Relaxed structures from a DFT study of RuCl2(CO)3 adsorbed on Ru/Si-terminated CsCl-type RuSi(110) precovered with 6.2 CH3 per nm²

They can include metastable forms and reference structures, such as a clean host or a free molecule. Learned potentials proposed many of the starting structures, and made any amorphous part.

A slab (C9Cl2H18O3Ru33Si32), relaxed in rev-vdW-DF2 with the first 32 atoms held:
97
Lattice="10.1525 0 0 -3.3842 9.5719 0 0 0 25" pbc="T T F"
Ru 0.846 1.196 6
Si 3.384 1.196 6
Ru 5.922 1.196 6
Si 8.46 1.196 6
Si 0 3.59 6
Ru 2.538 3.59 6
Si 5.076 3.59 6
Ru 7.614 3.59 6
Ru -0.846 5.982 6
Si 1.692 5.982 6
Ru 4.23 5.982 6
Si 6.768 5.982 6
Si -1.692 8.375 6
Ru 0.846 8.375 6
Si 3.384 8.375 6
Ru 5.922 8.375 6
Si 0 0 8.072
Ru 2.538 0 8.072
Si 5.076 0 8.072
Ru 7.614 0 8.072
Ru -0.846 2.393 8.072
Si 1.692 2.393 8.072
Ru 4.23 2.393 8.072
Si 6.768 2.393 8.072
Si -1.692 4.786 8.072
Ru 0.846 4.786 8.072
Si 3.384 4.786 8.072
Ru 5.922 4.786 8.072
Ru -2.538 7.179 8.072
Si 0 7.179 8.072
Ru 2.538 7.179 8.072
Si 5.076 7.179 8.072
Ru 2.561 3.57 10.045
Ru 0.809 1.193 10.06
Ru 5.927 1.22 10.084
Ru 7.634 3.609 10.068
Ru -0.814 6.01 10.121
Ru 4.269 5.998 10.054
Ru 5.94 8.367 10.086
Si 8.455 1.208 10.176
Si 1.76 5.898 10.229
Si 6.766 5.981 10.196
Si 3.378 8.349 10.164
Si -1.704 8.425 10.192
Ru 0.773 8.478 10.2
Si 3.313 1.246 10.335
Si 0.087 3.581 10.265
Si 5.026 3.59 10.257
Si 10.075 0.059 12.133
Si 8.455 4.769 12.147
Si 0.025 7.135 12.112
Ru 2.58 7.158 12.109
Ru 4.239 9.505 12.148
Si 5.131 0.037 12.225
Si 6.811 2.346 12.178
Ru 9.239 2.412 12.194
Ru 5.982 4.745 12.194
Ru 0.918 4.752 12.208
Si 5.06 7.069 12.165
Ru 7.566 7.232 12.205
Ru 4.304 2.323 12.314
Ru 2.271 0.174 12.373
Si 3.47 4.93 13.059
Si 1.909 2.639 13.189
C 8.844 2.429 14.318
C 6.509 4.504 14.312
C 7.466 7.292 14.345
Ru -0.743 7.701 14.331
C 4.451 9.198 14.301
Cl 1.656 8.192 14.367
C -1.64 9.509 14.371
C 4.633 1.928 14.455
Cl 0.034 5.411 14.532
H 7.835 2.153 14.63
H 6.358 3.48 14.645
H 7.529 4.799 14.577
H 4.212 8.177 14.605
H 5.655 1.591 14.667
H 9.523 1.654 14.679
H -1.057 3.396 14.748
H 5.453 9.43 14.664
H 7.116 0.303 14.776
H 3.95 1.148 14.804
H 5.829 5.163 14.844
C 3.545 5.441 14.907
H 4.45 2.857 14.998
H 4.238 6.291 14.989
C 1.775 2.882 15.08
O 6.574 7.255 15.119
O 1.003 0.393 15.178
H 2.561 5.783 15.249
H 1.981 3.925 15.313
H 0.769 2.675 15.446
H 3.904 4.659 15.589
H 2.468 2.258 15.65
C -0.719 7.858 16.3
O -0.717 7.926 17.443

A slab (C9Cl2H18O3Ru33Si32), relaxed in rev-vdW-DF2 with the first 32 atoms held:
97
Lattice="10.1525 0 0 -3.3842 9.5719 0 0 0 25" pbc="T T F"
Ru 0.846 1.196 6
Si 3.384 1.196 6
Ru 5.922 1.196 6
Si 8.46 1.196 6
Si 0 3.59 6
Ru 2.538 3.59 6
Si 5.076 3.59 6
Ru 7.614 3.59 6
Ru -0.846 5.982 6
Si 1.692 5.982 6
Ru 4.23 5.982 6
Si 6.768 5.982 6
Si -1.692 8.375 6
Ru 0.846 8.375 6
Si 3.384 8.375 6
Ru 5.922 8.375 6
Si 0 0 8.072
Ru 2.538 0 8.072
Si 5.076 0 8.072
Ru 7.614 0 8.072
Ru -0.846 2.393 8.072
Si 1.692 2.393 8.072
Ru 4.23 2.393 8.072
Si 6.768 2.393 8.072
Si -1.692 4.786 8.072
Ru 0.846 4.786 8.072
Si 3.384 4.786 8.072
Ru 5.922 4.786 8.072
Ru -2.538 7.179 8.072
Si 0 7.179 8.072
Ru 2.538 7.179 8.072
Si 5.076 7.179 8.072
Ru 5.886 1.169 10.045
Ru 7.607 3.584 9.982
Ru -0.822 6.007 10.012
Ru 2.597 3.596 10.1
Si 6.792 5.943 10.13
Ru 0.821 8.401 10.115
Ru 5.906 8.418 10.14
Ru 0.919 1.155 10.182
Si 3.397 1.213 10.182
Si 8.439 1.257 10.176
Si 5.13 3.53 10.208
Si -0.02 3.63 10.171
Si 1.7 6 10.157
Ru 4.208 6.028 10.197
Si -1.679 8.362 10.187
Si 3.357 8.417 10.192
Ru 7.62 7.06 12.044
Ru 7.585 0.165 12.118
Ru -0.879 2.516 12.069
Ru 6.052 4.711 12.089
Ru 0.831 4.85 12.056
Si -0.121 7.068 12.141
Si 5.172 0.033 12.208
Ru 4.2 2.329 12.206
Si 3.498 4.668 12.177
Ru 2.421 7.267 12.183
Si 4.945 7.318 12.161
Si -3.312 9.546 12.25
Ru -0.83 9.459 12.354
Si 1.667 2.305 12.573
Si -1.6 4.833 12.902
Si 6.902 2.571 12.956
C 2.794 5.424 13.815
C 5.704 6.626 13.81
C 9.205 0.152 13.892
H 8.067 0.005 13.98
H 5.69 5.498 13.955
H 2.839 6.538 14.032
H 1.765 5.093 14.084
H 6.729 6.962 14.091
C -1.135 9.021 14.298
H 9.387 1.104 14.397
C 1.176 2.573 14.441
Cl 4.259 2.025 14.623
H 0.174 3.009 14.564
H 3.437 5.03 14.625
H 5.053 7.002 14.626
H 6.161 8.929 14.564
C -1.617 5.197 14.793
Ru 0.921 9.046 14.773
C 7.154 2.481 14.853
H 1.894 3.249 14.92
H -1.393 6.259 14.944
H 1.212 1.616 14.977
H 8.208 2.671 15.1
O -1.976 8.675 15.073
H 6.891 1.49 15.243
H 7.553 5.003 15.238
H 6.544 3.227 15.378
H -0.872 4.617 15.355
C 0.893 7.303 15.388
Cl 3.24 8.733 15.706
O 0.937 6.307 15.975
C 0.373 9.53 16.509
O 3.407 0.256 17.561

A slab (C9Cl2H18O3Ru33Si32), relaxed in rev-vdW-DF2 with the first 32 atoms held:
97
Lattice="10.1525 0 0 -3.3842 9.5719 0 0 0 25" pbc="T T F"
Ru 0.846 1.196 6
Si 3.384 1.196 6
Ru 5.922 1.196 6
Si 8.46 1.196 6
Si 0 3.59 6
Ru 2.538 3.59 6
Si 5.076 3.59 6
Ru 7.614 3.59 6
Ru -0.846 5.982 6
Si 1.692 5.982 6
Ru 4.23 5.982 6
Si 6.768 5.982 6
Si -1.692 8.375 6
Ru 0.846 8.375 6
Si 3.384 8.375 6
Ru 5.922 8.375 6
Si 0 0 8.072
Ru 2.538 0 8.072
Si 5.076 0 8.072
Ru 7.614 0 8.072
Ru -0.846 2.393 8.072
Si 1.692 2.393 8.072
Ru 4.23 2.393 8.072
Si 6.768 2.393 8.072
Si -1.692 4.786 8.072
Ru 0.846 4.786 8.072
Si 3.384 4.786 8.072
Ru 5.922 4.786 8.072
Ru -2.538 7.179 8.072
Si 0 7.179 8.072
Ru 2.538 7.179 8.072
Si 5.076 7.179 8.072
Ru 0.846 1.188 10.099
Ru 5.902 1.204 10.077
Ru 2.54 3.555 10.066
Ru 7.623 3.58 10.082
Ru 4.296 5.978 10.092
Ru 0.823 8.372 10.102
Ru 5.894 8.392 10.125
Si 3.378 1.193 10.199
Si 8.458 1.214 10.182
Si 0.036 3.624 10.184
Ru -0.874 6.019 10.174
Si 1.769 5.957 10.231
Si 6.776 5.985 10.24
Si -1.717 8.386 10.18
Si 3.389 8.362 10.164
Si 5.058 3.619 10.255
Si 10.082 0.056 12.143
Ru 2.55 7.281 12.122
Ru 2.444 0.021 12.233
Si 5.024 0.003 12.173
Ru 7.565 0.115 12.178
Si 6.786 2.349 12.179
Ru -0.773 2.435 12.175
Si 1.744 2.432 12.173
Ru 4.254 2.352 12.218
Si -1.66 4.778 12.188
Ru 0.925 4.779 12.159
Si 0.086 7.224 12.204
Ru 6.078 4.701 12.28
Ru 7.483 7.306 12.283
Si 5.059 6.902 12.354
Si 3.205 4.429 13.11
C 4.049 7.249 13.982
H 2.921 7.299 14.093
C 7.234 0.684 14.261
C -0.507 2.414 14.328
C 7.275 7.715 14.31
C 2.142 0.091 14.405
C 4.44 2.076 14.379
C 6.471 4.707 14.436
Cl -0.136 5.373 14.429
Ru -0.858 7.748 14.435
H 4.397 8.155 14.463
H 6.397 0.092 14.639
H 4.679 1.043 14.639
H 7.079 1.725 14.57
H 0.399 2.932 14.648
H 4.346 6.402 14.608
H 8.185 0.366 14.7
H -0.462 1.398 14.723
H 8.776 2.94 14.741
H 7.253 5.42 14.711
H 5.208 2.74 14.771
H 6.798 3.724 14.796
H 3.491 2.299 14.853
C 2.918 4.598 14.995
H 5.554 4.982 14.969
O 1.841 0.96 15.146
O 6.432 7.978 15.104
H 2.42 5.54 15.246
H 2.229 3.784 15.273
Cl 1.259 8.234 15.502
H 3.818 4.479 15.614
C -1.285 7.451 16.333
O -1.521 7.28 17.437

A slab (C9Cl2H18O3Ru33Si32), relaxed in rev-vdW-DF2 with the first 32 atoms held:
97
Lattice="10.1525 0 0 -3.3842 9.5719 0 0 0 25" pbc="T T F"
Ru 0.846 1.196 6
Si 3.384 1.196 6
Ru 5.922 1.196 6
Si 8.46 1.196 6
Si 0 3.59 6
Ru 2.538 3.59 6
Si 5.076 3.59 6
Ru 7.614 3.59 6
Ru -0.846 5.982 6
Si 1.692 5.982 6
Ru 4.23 5.982 6
Si 6.768 5.982 6
Si -1.692 8.375 6
Ru 0.846 8.375 6
Si 3.384 8.375 6
Ru 5.922 8.375 6
Si 0 0 8.072
Ru 2.538 0 8.072
Si 5.076 0 8.072
Ru 7.614 0 8.072
Ru -0.846 2.393 8.072
Si 1.692 2.393 8.072
Ru 4.23 2.393 8.072
Si 6.768 2.393 8.072
Si -1.692 4.786 8.072
Ru 0.846 4.786 8.072
Si 3.384 4.786 8.072
Ru 5.922 4.786 8.072
Ru -2.538 7.179 8.072
Si 0 7.179 8.072
Ru 2.538 7.179 8.072
Si 5.076 7.179 8.072
Ru 0.841 1.198 10.114
Ru 5.898 1.215 10.091
Ru 2.542 3.586 10.116
Ru 7.635 3.577 10.104
Ru -0.823 5.966 10.124
Ru 4.205 5.997 10.111
Ru 5.95 8.35 10.122
Ru 0.828 8.384 10.104
Si 3.378 1.205 10.221
Si 8.456 1.176 10.183
Si 0.01 3.58 10.23
Si 5.083 3.615 10.186
Si 1.699 5.987 10.231
Si 6.768 5.979 10.196
Si -1.704 8.354 10.222
Si 3.391 8.387 10.181
Ru 7.591 0.011 12.107
Ru 5.921 4.791 12.139
Ru 2.499 0.003 12.22
Si 5.044 0.007 12.187
Si 10.145 0.001 12.235
Ru 9.264 2.348 12.233
Si 1.695 2.394 12.204
Ru 4.276 2.42 12.221
Si 6.766 2.395 12.197
Si -1.674 4.743 12.187
Ru 0.888 4.766 12.247
Si 3.385 4.795 12.228
Ru 7.622 7.133 12.207
Si 0.029 7.198 12.195
Ru 2.534 7.258 12.217
Si 5.066 7.191 12.28
C 2.287 0.088 14.39
C 4.562 2.349 14.397
C 9.065 2.267 14.42
C 1.193 4.579 14.407
C 2.273 7.649 14.375
H 5.895 5.113 14.609
Cl -1.941 6.496 14.63
H 4.524 1.311 14.741
H 8.217 1.65 14.74
H 5.507 2.799 14.717
H 1.178 3.538 14.747
H 2.123 5.05 14.741
H 1.272 7.366 14.722
H 2.494 8.677 14.691
H -2.035 9.188 14.694
H 2.31 1.122 14.751
H -0.172 1.824 14.829
H 3.735 2.917 14.843
H 8.942 3.292 14.79
H 0.34 5.113 14.845
H 3.025 7 14.836
H -0.257 9.105 14.829
Cl 5.488 8.463 14.963
H 4.381 5.761 15.34
C 5.379 5.363 15.564
H 5.27 4.45 16.161
Ru 6.596 6.896 16.454
C -2.441 8.362 17.209
C 7.429 5.531 17.437
C 5.23 7.075 17.718
O -1.839 9.18 17.738
O 7.919 4.665 18.015
O 4.366 7.16 18.473

A slab (C9Cl2H18O3Ru33Si32), relaxed in rev-vdW-DF2 with the first 32 atoms held:
97
Lattice="10.1525 0 0 -3.3842 9.5719 0 0 0 25" pbc="T T F"
Ru 0.846 1.196 6
Si 3.384 1.196 6
Ru 5.922 1.196 6
Si 8.46 1.196 6
Si 0 3.59 6
Ru 2.538 3.59 6
Si 5.076 3.59 6
Ru 7.614 3.59 6
Ru -0.846 5.982 6
Si 1.692 5.982 6
Ru 4.23 5.982 6
Si 6.768 5.982 6
Si -1.692 8.375 6
Ru 0.846 8.375 6
Si 3.384 8.375 6
Ru 5.922 8.375 6
Si 0 0 8.072
Ru 2.538 0 8.072
Si 5.076 0 8.072
Ru 7.614 0 8.072
Ru -0.846 2.393 8.072
Si 1.692 2.393 8.072
Ru 4.23 2.393 8.072
Si 6.768 2.393 8.072
Si -1.692 4.786 8.072
Ru 0.846 4.786 8.072
Si 3.384 4.786 8.072
Ru 5.922 4.786 8.072
Ru -2.538 7.179 8.072
Si 0 7.179 8.072
Ru 2.538 7.179 8.072
Si 5.076 7.179 8.072
Ru 2.538 3.592 10.018
Ru 0.817 1.179 10.051
Ru 5.923 1.189 10.115
Ru 7.642 3.593 10.06
Ru -0.828 6.003 10.119
Ru 4.267 6.008 10.058
Ru 5.957 8.351 10.088
Si 8.466 1.189 10.172
Si 0.082 3.578 10.236
Si 5.005 3.592 10.216
Si 1.755 5.92 10.236
Si 6.764 5.966 10.205
Si 3.377 8.348 10.195
Si -1.693 8.407 10.2
Ru 0.796 8.451 10.195
Si 3.316 1.235 10.275
Si 10.098 0.035 12.139
Si 6.837 2.374 12.108
Si 0.043 7.145 12.104
Ru 9.279 2.39 12.179
Ru 4.101 2.469 12.171
Ru 0.895 4.741 12.188
Ru 5.969 4.677 12.18
Si 8.462 4.75 12.162
Si 5.056 7.064 12.179
Ru 2.568 7.157 12.161
Ru 7.566 7.173 12.228
Ru 4.267 9.493 12.154
Ru 2.302 0.112 12.326
Si 5.19 0.164 12.428
Si 3.442 4.876 13.041
Si 1.765 2.555 13.105
C 4.846 1.102 14.112
H 4.416 2.16 14.08
C 8.906 2.304 14.319
C 6.396 4.299 14.305
C 7.504 7.175 14.333
Ru -0.694 7.605 14.337
C 4.542 9.055 14.294
C -1.605 9.383 14.361
Cl -0.09 5.274 14.512
Cl 1.795 7.729 14.485
H 7.869 2.083 14.584
H 7.455 4.325 14.572
H 4.323 8.019 14.568
H 5.551 9.275 14.647
H 4.121 0.555 14.72
H 5.793 1.222 14.653
H 9.524 1.489 14.691
H 5.973 3.358 14.668
H 7.217 0.126 14.823
H -0.952 3.238 14.791
H 5.907 5.126 14.806
C 3.578 5.209 14.924
C 1.819 2.751 15.006
H 4.247 6.069 15.076
O 1.025 0.261 15.16
H 1.874 3.81 15.246
O 6.662 7.071 15.158
H 2.689 2.244 15.448
H 2.61 5.48 15.357
H 0.927 2.364 15.498
H 3.991 4.354 15.473
C -0.635 7.782 16.304
O -0.607 7.882 17.445

A slab (C9Cl2H18O3Ru33Si32), relaxed in rev-vdW-DF2 with the first 32 atoms held:
97
Lattice="10.1525 0 0 -3.3842 9.5719 0 0 0 25" pbc="T T F"
Ru 0.846 1.196 6
Si 3.384 1.196 6
Ru 5.922 1.196 6
Si 8.46 1.196 6
Si 0 3.59 6
Ru 2.538 3.59 6
Si 5.076 3.59 6
Ru 7.614 3.59 6
Ru -0.846 5.982 6
Si 1.692 5.982 6
Ru 4.23 5.982 6
Si 6.768 5.982 6
Si -1.692 8.375 6
Ru 0.846 8.375 6
Si 3.384 8.375 6
Ru 5.922 8.375 6
Si 0 0 8.072
Ru 2.538 0 8.072
Si 5.076 0 8.072
Ru 7.614 0 8.072
Ru -0.846 2.393 8.072
Si 1.692 2.393 8.072
Ru 4.23 2.393 8.072
Si 6.768 2.393 8.072
Si -1.692 4.786 8.072
Ru 0.846 4.786 8.072
Si 3.384 4.786 8.072
Ru 5.922 4.786 8.072
Ru -2.538 7.179 8.072
Si 0 7.179 8.072
Ru 2.538 7.179 8.072
Si 5.076 7.179 8.072
Ru 0.844 8.389 10.049
Ru 0.808 1.217 10.107
Ru 5.911 1.215 10.113
Ru 2.559 3.578 10.128
Ru 7.606 3.592 10.125
Ru -0.835 5.963 10.075
Si 1.714 5.97 10.145
Ru 4.275 5.961 10.084
Si -1.699 8.372 10.128
Si 3.392 1.202 10.185
Si 8.431 1.203 10.221
Si -0.003 3.61 10.216
Si 6.77 5.979 10.211
Si 3.4 8.369 10.151
Ru 5.915 8.386 10.159
Si 5.063 3.584 10.254
Ru 2.52 7.194 12.031
Si 1.684 2.369 12.121
Ru 0.841 4.866 12.145
Ru -2.443 7.173 12.105
Ru -0.829 9.499 12.07
Ru 7.518 -0.001 12.161
Si 10.106 0.08 12.241
Ru -0.827 2.416 12.233
Ru 4.214 2.358 12.237
Si 6.8 2.406 12.246
Si 8.441 4.791 12.239
Si 0.031 7.179 12.173
Si 1.645 9.537 12.229
Ru 5.911 4.811 12.252
Si 5.078 7.135 12.359
Si 3.376 4.767 12.493
C -2.518 8.994 13.876
H -2.483 7.902 14.143
C 4.614 7.977 14.077
H 4.343 9.083 14.128
H -1.479 9.37 14.098
H 1.223 4.845 14.161
C 2.361 4.888 14.174
C -0.724 2.423 14.42
C 6.02 4.926 14.444
H 3.755 7.485 14.554
H 2.565 5.821 14.715
H 5.486 7.893 14.741
H -3.131 9.466 14.662
H 8.941 1.521 14.808
Cl 4.165 2.139 14.774
H 0.314 2.448 14.777
H 8.903 3.298 14.829
H 2.649 4.015 14.778
H 6.42 3.982 14.835
H 6.684 5.746 14.752
H 5.029 5.084 14.89
Cl 1.072 8.186 15.103
H 1.959 1.127 16.185
C 6.51 0.583 16.543
H -1.299 8.929 16.517
Ru 4.536 0.505 16.653
O 7.648 0.583 16.699
C 2.38 0.361 16.851
C 4.4 1.991 17.789
H 2.005 0.527 17.869
C 1.174 8.894 18.087
O 4.282 2.901 18.484
O 1.155 8.156 18.97

A slab (C6H18Ru32Si32), relaxed in rev-vdW-DF2 with the first 32 atoms held:
88
Lattice="10.1525 0 0 -3.3842 9.5719 0 0 0 25" pbc="T T F"
Ru 0.846 1.196 6
Si 3.384 1.196 6
Ru 5.922 1.196 6
Si 8.46 1.196 6
Si 0 3.59 6
Ru 2.538 3.59 6
Si 5.076 3.59 6
Ru 7.614 3.59 6
Ru -0.846 5.982 6
Si 1.692 5.982 6
Ru 4.23 5.982 6
Si 6.768 5.982 6
Si -1.692 8.375 6
Ru 0.846 8.375 6
Si 3.384 8.375 6
Ru 5.922 8.375 6
Si 0 0 8.072
Ru 2.538 0 8.072
Si 5.076 0 8.072
Ru 7.614 0 8.072
Ru -0.846 2.393 8.072
Si 1.692 2.393 8.072
Ru 4.23 2.393 8.072
Si 6.768 2.393 8.072
Si -1.692 4.786 8.072
Ru 0.846 4.786 8.072
Si 3.384 4.786 8.072
Ru 5.922 4.786 8.072
Ru -2.538 7.179 8.072
Si 0 7.179 8.072
Ru 2.538 7.179 8.072
Si 5.076 7.179 8.072
Ru 2.57 3.571 10.027
Ru 0.79 1.191 10.068
Ru 5.926 1.194 10.107
Ru 7.592 3.597 10.098
Ru -0.826 5.968 10.078
Ru 4.267 5.994 10.058
Ru 0.85 8.375 10.069
Ru 5.887 8.401 10.101
Si 3.338 1.22 10.231
Si 0.048 3.568 10.219
Si 1.717 5.929 10.198
Si 6.768 6.002 10.189
Si 3.37 8.347 10.184
Si -1.693 8.397 10.158
Si 8.458 1.2 10.25
Si 5.029 3.604 10.264
Ru 0.891 4.705 12.137
Ru 2.503 7.145 12.108
Ru -2.492 7.216 12.089
Ru -0.859 9.561 12.117
Si 0.033 0.083 12.226
Si 6.754 2.389 12.178
Ru 9.262 2.456 12.237
Si -1.702 4.826 12.172
Ru 5.943 4.859 12.223
Si 5.068 7.153 12.15
Ru 4.195 9.492 12.227
Si 1.694 9.556 12.18
Ru 4.253 2.362 12.255
Si -0.005 7.132 12.254
Si 3.326 4.692 12.871
Si 1.683 2.255 13.025
C 4.715 2.056 14.398
C 8.866 2.803 14.378
C 6.162 5.193 14.39
C 4.081 9.266 14.401
H 5.775 2.21 14.635
H 7.874 3.213 14.599
H 4.449 1.042 14.726
C 2.975 5.203 14.703
H 7.191 5.447 14.674
H 3.397 8.467 14.718
H 7.118 0.635 14.84
H -0.54 3.486 14.803
H 5.517 6.001 14.755
H 3.18 6.278 14.844
H 5.087 9.034 14.779
H 8.952 1.821 14.851
C 1.624 1.91 14.912
H 5.872 4.256 14.88
H 1.912 5.042 14.942
H 4.128 2.776 14.975
H 0.71 1.347 15.138
H 2.48 1.298 15.217
H 3.589 4.652 15.432
H 1.618 2.825 15.523
